First-principles data

At the G0W0 from r²SCAN + r²SCAN relaxation energies level, Si on Be's site in wurtzite BeO (P63mc) (remark: an unsure finite-size correction; a charge may not be stable; the host's gap may be too narrow; not converged with the cell's size; not checked against measurements) shows a trap level Et − Ev (3−/2−) of 9.55 eV. According to r²SCAN-D4//ωB97X-D3(BJ), the gas-phase ion-pair formation e⁻ + IrCp(PMe3) → Ir(PMe3)⁺ + Cp⁻ + e⁻ (remark: not checked against measurements) has a thermochemical threshold at 0 K of 8.11 eV. According to HSE06-D3(BJ)//r²SCAN+rVV10, the reaction O-Hf(MeCp)2(OMe)* → O-HfH(MeCp)2* + H2C=O (β-hydride elimination; following O-H* + Hf(MeCp)2Me(OMe) → O-Hf(MeCp)2(OMe)* + CH4; the grafted Hf is bonded to one O of the surface) on low-cristobalite SiO2(101) with 4.9 single silanol groups per square nanometre (surface supercell of 1.63 nm²) (remark: not checked against measurements) has a reaction energy to the separated products of 2.51 eV, a surface reaction energy excluding product desorption of 2.28 eV and a desorption energy E_des (gaseous product) of 0.23 eV. At the ωB97M(2)//PBE0-D3(BJ) level, the gas-phase reaction Al(OEt)3 + NH3 → Al(NH2)(OEt)2 + EtOH (remark: not checked against measurements; the saddle lies below the separated products; the reactants first form a complex; the barrier from the reactants' complex may be much higher) shows a one-step barrier height in enthalpy at 298 K with respect to the free reactants of -32.2 kJ mol⁻¹.